Relaxed structures from a DFT study of Mn on In's site at the In core of the Lomer edge dislocation in InP (F-43m)

They can include metastable forms and reference structures, such as a clean host or a free molecule. Learned potentials proposed many of the starting structures, and made any amorphous part.

The defect in the dipole's cell (In279MnP280, charge +2, net moment 2 μB), relaxed in r2SCAN:
560
Lattice="20.6708 -20.9767 -2.0937 20.6722 20.9767 2.0832 0 0 16.707" pbc="T T T"
P 11.021 -5.423 -0.114
In 20.702 -18.761 -0.006
P 22.863 -17.261 -0.009
P 18.728 -17.207 -0.006
In 21.261 -12.773 -0.006
In 25.399 -12.805 -0.007
In 17.206 -12.645 -0.004
In 13.133 -12.458 -0.004
P 23.347 -11.265 -0.007
P 27.554 -11.349 -0.007
P 19.279 -11.199 -0.005
P 11.022 -11.104 -0.002
P 15.225 -11.095 -0.005
In 8.961 -6.9 -0.026
In 13.082 -6.899 -0.027
In 17.188 -6.831 -0.007
In 21.197 -6.739 -0.008
In 25.354 -6.735 -0.008
In 29.581 -6.651 -0.008
In 33.806 -6.651 -0.008
P 6.946 -5.425 0.005
P 15.097 -5.425 0.003
P 19.113 -5.22 -0.008
P 23.229 -5.222 -0.007
P 27.411 -5.175 -0.007
P 35.976 -5.175 -0.009
P 31.694 -5.061 -0.007
In 9.647 -1.246 0.012
In 12.396 -1.245 0.012
In 1.564 -0.766 0.001
In 5.712 -0.844 0.01
In 16.332 -0.843 0.007
In 20.48 -0.766 -0.004
In 24.687 -0.735 -0.006
In 38.701 -0.735 -0.01
In 28.968 -0.649 -0.008
In 34.42 -0.649 -0.009
P 20.226 -20.203 2.084
In 23.123 -15.784 2.081
In 19.001 -15.74 2.083
P 25.287 -14.323 2.078
P 21.11 -14.249 2.081
P 17.114 -14.076 2.084
In 19.294 -9.753 2.082
In 23.364 -9.762 2.082
In 27.549 -9.797 2.081
In 11.022 -9.701 2.081
In 15.207 -9.676 2.07
P 8.945 -8.297 2.067
P 13.099 -8.297 2.066
P 25.449 -8.256 2.081
P 17.265 -8.247 2.081
P 21.311 -8.219 2.08
P 29.621 -8.207 2.081
In 11.022 -4.136 2.092
In 7.04 -4.01 2.098
In 15.004 -4.01 2.097
In 18.911 -3.766 2.087
In 23.021 -3.739 2.084
In 27.264 -3.663 2.082
In 36.124 -3.663 2.08
In 31.694 -3.51 2.081
P 9.078 -2.59 2.083
P 12.966 -2.59 2.083
P 5.244 -2.274 2.094
P 16.799 -2.273 2.091
P 20.885 -2.217 2.084
P 25.048 -2.205 2.082
P 38.339 -2.205 2.079
P 29.365 -2.115 2.081
P 34.023 -2.115 2.08
In 8.519 1.993 2.083
In 13.526 1.993 2.082
In 4.213 2.181 2.087
In 17.832 2.181 2.083
In 22.014 2.215 2.082
In 26.104 2.249 2.082
In 37.285 2.25 2.078
In 29.918 2.757 2.08
In 33.471 2.757 2.08
P 11.023 3.201 2.082
P 6.474 3.593 2.076
P 15.571 3.593 2.075
P 19.853 3.716 2.081
P 23.988 3.769 2.082
P 27.811 4.071 2.081
P 35.578 4.071 2.08
P 31.694 4.471 2.081
In 8.946 8.014 2.087
In 13.1 8.014 2.086
In 17.318 8.171 2.085
In 21.455 8.203 2.082
In 25.51 8.331 2.082
In 29.584 8.519 2.081
P 11.023 9.608 2.086
P 15.162 9.627 2.085
P 19.369 9.711 2.084
P 23.437 9.777 2.081
P 27.491 9.882 2.081
In 25.528 14.146 2.079
In 17.363 14.241 2.084
In 21.519 14.237 2.081
P 19.487 15.754 2.082
P 23.603 15.756 2.08
In 20.698 -18.757 4.173
P 22.857 -17.256 4.171
P 18.725 -17.202 4.174
In 21.261 -12.773 4.17
In 25.401 -12.812 4.169
In 17.201 -12.636 4.167
In 13.132 -12.448 4.171
P 27.555 -11.352 4.169
P 23.35 -11.269 4.169
P 19.28 -11.198 4.17
P 11.022 -11.091 4.173
P 15.221 -11.079 4.162
In 8.943 -6.918 4.175
In 13.101 -6.918 4.174
In 17.199 -6.832 4.173
In 21.21 -6.744 4.171
In 25.362 -6.738 4.17
In 29.584 -6.652 4.169
In 33.804 -6.652 4.168
P 11.022 -5.545 4.17
P 6.93 -5.433 4.176
P 15.114 -5.433 4.174
P 19.132 -5.228 4.173
P 23.241 -5.226 4.171
P 27.417 -5.176 4.169
P 35.971 -5.176 4.168
P 31.694 -5.061 4.169
In 9.648 -1.231 4.186
In 12.397 -1.231 4.187
In 1.558 -0.763 4.178
In 5.712 -0.839 4.182
In 16.332 -0.839 4.179
In 20.486 -0.763 4.173
In 24.691 -0.734 4.171
In 38.697 -0.734 4.167
In 28.97 -0.648 4.17
In 34.418 -0.648 4.168
P 7.937 0.608 4.174
P 14.107 0.608 4.173
P 3.748 0.742 4.177
P 18.297 0.742 4.173
P 22.49 0.773 4.172
P 26.702 0.831 4.171
P 36.686 0.831 4.168
P 30.578 1.378 4.17
P 32.811 1.378 4.17
In 11.023 4.807 4.174
In 6.662 5.095 4.17
In 15.383 5.095 4.168
In 19.593 5.192 4.17
In 23.716 5.236 4.17
In 27.697 5.504 4.169
In 35.692 5.504 4.168
In 31.695 5.822 4.169
P 8.923 6.44 4.172
P 13.123 6.44 4.171
P 17.429 6.653 4.169
P 21.606 6.727 4.17
P 25.602 6.9 4.17
P 29.59 7.134 4.171
P 33.799 7.135 4.17
In 11.023 11.171 4.174
In 15.168 11.179 4.173
In 19.352 11.214 4.172
In 23.422 11.224 4.168
In 27.509 11.299 4.155
P 17.267 12.72 4.172
P 25.452 12.73 4.167
P 13.096 12.77 4.173
P 21.406 12.758 4.169
In 19.695 17.237 4.173
In 23.805 17.21 4.175
P 21.831 18.759 4.173
P 27.495 9.897 6.247
P 20.226 -20.204 6.26
In 23.121 -15.783 6.261
In 18.996 -15.733 6.261
P 25.286 -14.321 6.261
P 21.109 -14.246 6.261
P 17.109 -14.064 6.261
In 19.3 -9.754 6.26
In 23.369 -9.765 6.257
In 27.551 -9.799 6.257
In 11.022 -9.692 6.262
In 15.221 -9.693 6.261
P 8.923 -8.321 6.262
P 13.121 -8.321 6.261
P 17.272 -8.251 6.261
P 25.453 -8.258 6.258
P 21.318 -8.222 6.259
P 29.622 -8.207 6.257
In 11.022 -4.134 6.262
In 7.044 -4.016 6.263
In 15.001 -4.015 6.261
In 18.912 -3.764 6.26
In 23.024 -3.74 6.259
In 27.266 -3.663 6.258
In 36.122 -3.664 6.256
In 31.694 -3.511 6.257
P 9.07 -2.592 6.263
P 12.973 -2.593 6.263
P 5.245 -2.278 6.264
P 16.799 -2.277 6.261
P 20.889 -2.218 6.26
P 25.05 -2.206 6.259
P 38.337 -2.206 6.255
P 29.366 -2.116 6.258
P 34.022 -2.116 6.256
In 8.511 2.011 6.263
In 13.534 2.011 6.262
In 4.207 2.187 6.265
In 17.837 2.187 6.261
In 22.018 2.219 6.261
In 26.106 2.252 6.26
In 37.283 2.253 6.256
In 29.918 2.759 6.258
In 33.471 2.759 6.258
P 11.022 3.206 6.263
P 6.464 3.604 6.263
P 15.58 3.604 6.262
P 19.859 3.721 6.26
P 23.992 3.774 6.261
P 27.812 4.074 6.259
P 35.577 4.075 6.258
P 31.694 4.474 6.259
In 8.945 8.01 6.262
In 13.1 8.009 6.262
In 17.315 8.164 6.26
In 21.456 8.203 6.258
In 25.516 8.34 6.253
In 29.584 8.528 6.256
P 11.023 9.604 6.262
P 15.162 9.625 6.261
P 19.366 9.707 6.259
P 23.437 9.779 6.257
In 25.517 14.145 6.259
In 17.355 14.239 6.261
In 21.506 14.232 6.26
P 23.584 15.748 6.261
P 19.476 15.751 6.26
In 20.7 -18.759 8.348
P 22.862 -17.26 8.35
P 18.727 -17.204 8.347
In 21.26 -12.771 8.349
In 25.398 -12.805 8.347
P 23.347 -11.264 8.348
P 27.554 -11.349 8.347
In 13.101 -6.918 8.349
In 17.199 -6.832 8.348
In 21.21 -6.745 8.347
In 25.362 -6.738 8.346
In 29.584 -6.652 8.345
In 33.804 -6.652 8.344
P 15.114 -5.433 8.348
P 19.132 -5.229 8.347
P 23.241 -5.226 8.347
P 27.417 -5.176 8.346
P 35.971 -5.176 8.344
P 31.694 -5.061 8.345
In 9.648 -1.231 8.339
In 12.397 -1.231 8.34
In 5.712 -0.839 8.346
In 16.332 -0.839 8.343
In 20.486 -0.764 8.347
In 24.691 -0.735 8.347
In 38.697 -0.734 8.343
In 28.97 -0.648 8.346
In 34.418 -0.648 8.345
P 18.297 0.741 8.348
P 22.49 0.772 8.348
P 26.703 0.83 8.347
P 36.686 0.831 8.344
P 30.578 1.377 8.345
P 32.811 1.377 8.345
In 23.721 5.243 8.348
In 27.698 5.51 8.346
In 35.69 5.51 8.345
In 31.694 5.828 8.345
P 21.608 6.73 8.349
P 25.607 6.912 8.347
P 29.59 7.142 8.346
P 33.798 7.143 8.345
In 11.023 11.17 8.35
In 15.166 11.178 8.349
In 19.347 11.211 8.348
In 23.416 11.222 8.347
In 27.495 11.284 8.346
P 17.263 12.718 8.349
P 25.444 12.726 8.346
P 13.094 12.769 8.35
P 21.398 12.754 8.348
In 19.692 17.237 8.349
In 23.804 17.212 8.348
P 21.828 18.759 8.348
In 17.2 -12.635 8.354
In 13.132 -12.447 8.352
P 19.278 -11.196 8.351
P 11.022 -11.091 8.351
P 15.22 -11.079 8.36
In 8.943 -6.919 8.35
P 11.021 -5.546 8.355
P 6.93 -5.433 8.35
In 1.559 -0.764 8.352
P 7.937 0.608 8.352
P 14.107 0.608 8.351
P 3.748 0.741 8.352
In 11.023 4.808 8.351
In 6.661 5.096 8.357
In 15.384 5.096 8.355
In 19.595 5.194 8.35
P 8.922 6.44 8.353
P 13.123 6.44 8.352
P 17.43 6.655 8.353
P 20.231 -20.206 10.437
In 23.123 -15.781 10.436
In 19.001 -15.739 10.436
P 25.284 -14.316 10.436
P 21.109 -14.247 10.437
P 17.114 -14.076 10.437
In 19.294 -9.752 10.44
In 23.363 -9.76 10.437
In 27.548 -9.796 10.435
In 11.022 -9.701 10.443
P 25.449 -8.256 10.436
P 17.264 -8.246 10.441
P 21.31 -8.217 10.439
P 29.621 -8.206 10.435
In 11.021 -4.135 10.432
In 7.04 -4.01 10.428
In 15.005 -4.01 10.426
In 18.911 -3.767 10.433
In 23.022 -3.74 10.434
In 27.264 -3.663 10.434
In 36.124 -3.664 10.432
In 31.694 -3.511 10.433
P 9.077 -2.589 10.442
P 12.966 -2.591 10.443
P 5.244 -2.274 10.434
P 16.8 -2.274 10.431
P 20.886 -2.218 10.435
P 25.048 -2.206 10.435
P 38.339 -2.206 10.432
P 29.365 -2.116 10.434
P 34.023 -2.116 10.433
In 8.518 1.994 10.443
In 13.526 1.994 10.442
In 4.212 2.182 10.442
In 17.833 2.182 10.438
In 22.016 2.217 10.436
In 26.105 2.251 10.435
In 37.284 2.252 10.432
In 29.918 2.758 10.433
In 33.471 2.759 10.433
P 11.022 3.201 10.443
P 6.473 3.594 10.45
P 15.571 3.593 10.448
P 19.854 3.717 10.439
P 23.989 3.772 10.435
P 27.811 4.073 10.433
P 35.577 4.074 10.432
P 31.694 4.473 10.432
In 8.946 8.014 10.439
In 13.1 8.014 10.438
In 17.318 8.171 10.438
In 21.457 8.205 10.438
In 25.516 8.341 10.44
In 29.584 8.529 10.436
P 11.023 9.608 10.439
P 15.162 9.628 10.439
P 19.369 9.712 10.439
P 23.438 9.78 10.437
P 27.496 9.897 10.445
In 25.517 14.145 10.434
In 17.355 14.238 10.437
In 21.506 14.232 10.436
P 23.584 15.748 10.434
P 19.476 15.751 10.437
In 15.207 -9.677 10.452
P 8.945 -8.298 10.457
P 13.099 -8.297 10.456
In 20.702 -18.759 12.525
P 22.861 -17.258 12.524
P 18.728 -17.206 12.525
In 21.261 -12.772 12.525
In 25.399 -12.804 12.524
In 17.206 -12.645 12.526
In 13.133 -12.458 12.527
P 23.347 -11.264 12.524
P 27.554 -11.348 12.523
P 19.279 -11.199 12.526
P 11.022 -11.104 12.526
P 15.225 -11.094 12.527
In 13.083 -6.9 12.549
In 17.188 -6.831 12.529
In 21.197 -6.739 12.528
In 25.354 -6.735 12.525
In 29.581 -6.65 12.523
In 33.806 -6.651 12.522
P 6.947 -5.425 12.522
P 15.097 -5.425 12.52
P 19.113 -5.22 12.528
P 23.229 -5.222 12.526
P 27.411 -5.175 12.523
P 35.976 -5.175 12.522
P 31.694 -5.061 12.522
In 9.649 -1.243 12.512
In 12.396 -1.244 12.512
In 1.564 -0.765 12.528
In 5.712 -0.844 12.517
In 16.333 -0.843 12.514
In 20.481 -0.765 12.523
In 24.687 -0.735 12.523
In 38.701 -0.735 12.52
In 28.969 -0.649 12.523
In 34.42 -0.648 12.521
P 14.105 0.586 12.549
P 3.752 0.737 12.534
P 18.293 0.737 12.53
P 22.485 0.77 12.525
P 26.7 0.829 12.524
P 36.689 0.83 12.52
P 30.577 1.376 12.521
P 32.811 1.377 12.521
In 11.022 4.814 12.525
In 6.66 5.106 12.528
In 15.385 5.106 12.527
In 19.593 5.195 12.525
In 23.716 5.237 12.524
In 27.697 5.504 12.522
In 35.691 5.505 12.521
In 31.694 5.822 12.521
P 8.922 6.445 12.528
P 13.123 6.444 12.527
P 17.432 6.66 12.527
P 21.607 6.729 12.525
P 25.603 6.901 12.523
P 29.59 7.135 12.521
P 33.798 7.135 12.52
In 11.023 11.173 12.528
In 15.168 11.181 12.527
In 19.353 11.216 12.527
In 23.423 11.224 12.526
In 27.509 11.299 12.537
P 17.267 12.721 12.527
P 25.452 12.73 12.526
P 13.096 12.771 12.527
P 21.406 12.759 12.528
In 19.695 17.237 12.524
In 23.805 17.209 12.521
P 21.831 18.759 12.524
In 8.961 -6.9 12.55
P 11.021 -5.424 12.637
P 7.939 0.586 12.55
P 20.231 -20.207 14.611
In 23.123 -15.782 14.613
In 19.001 -15.74 14.613
P 25.284 -14.316 14.612
P 21.11 -14.248 14.613
P 17.114 -14.077 14.614
In 19.295 -9.754 14.614
In 23.364 -9.761 14.613
In 27.548 -9.796 14.612
In 11.022 -9.712 14.616
In 15.219 -9.697 14.615
P 8.932 -8.325 14.616
P 13.111 -8.325 14.615
P 25.449 -8.256 14.612
P 17.264 -8.25 14.615
P 21.31 -8.219 14.613
P 29.621 -8.206 14.611
Mn 11.021 -4.303 14.615
In 7.17 -4.045 14.617
In 14.874 -4.045 14.615
In 18.83 -3.763 14.614
In 22.987 -3.737 14.613
In 27.252 -3.663 14.612
In 36.136 -3.663 14.61
In 31.694 -3.512 14.611
P 9.391 -2.793 14.615
P 12.652 -2.793 14.615
P 5.377 -2.291 14.618
P 16.667 -2.29 14.614
P 20.826 -2.227 14.613
P 25.025 -2.21 14.612
P 38.362 -2.209 14.608
P 29.358 -2.118 14.611
P 34.03 -2.118 14.61
In 8.515 2.02 14.616
In 13.53 2.02 14.615
In 4.213 2.187 14.618
In 17.832 2.187 14.614
In 22.014 2.217 14.613
In 26.104 2.25 14.612
In 37.285 2.251 14.608
In 29.918 2.756 14.61
In 33.471 2.757 14.61
P 11.022 3.21 14.616
P 6.467 3.607 14.617
P 15.578 3.607 14.615
P 19.855 3.719 14.613
P 23.988 3.77 14.612
P 27.811 4.071 14.61
P 35.577 4.072 14.609
P 31.694 4.471 14.609
In 8.946 8.016 14.617
In 13.099 8.016 14.616
In 17.318 8.172 14.615
In 21.455 8.204 14.614
In 25.51 8.331 14.611
In 29.583 8.519 14.611
P 11.023 9.609 14.616
P 15.162 9.628 14.615
P 19.369 9.712 14.615
P 23.437 9.777 14.613
P 27.491 9.882 14.612
In 25.529 14.146 14.615
In 17.363 14.242 14.616
In 21.519 14.237 14.616
P 19.487 15.754 14.615
P 23.603 15.756 14.616
P 7.94 0.586 16.683
P 14.104 0.586 16.682
P 3.753 0.737 16.701
P 18.292 0.737 16.697
P 22.484 0.769 16.699
P 26.699 0.828 16.7
P 36.689 0.829 16.696
P 30.577 1.376 16.699
P 32.811 1.376 16.698
In 11.023 4.813 16.706
In 6.66 5.106 16.705
In 15.385 5.106 16.703
In 19.593 5.195 16.702
In 23.716 5.236 16.701
In 27.696 5.502 16.699
In 35.693 5.503 16.698
In 31.694 5.82 16.699
P 8.923 6.444 16.705
P 13.123 6.444 16.704
P 17.432 6.66 16.703
P 21.607 6.728 16.701
P 25.602 6.9 16.7
P 29.59 7.131 16.699
P 33.799 7.132 16.698
In 11.023 11.173 16.705
In 15.168 11.18 16.704
In 19.352 11.215 16.703
In 23.421 11.222 16.701
In 27.497 11.279 16.7
P 17.268 12.721 16.703
P 25.452 12.727 16.7
P 13.096 12.771 16.704
P 21.406 12.757 16.702
In 19.729 17.24 16.702
In 23.886 17.213 16.701
P 21.89 18.75 16.701
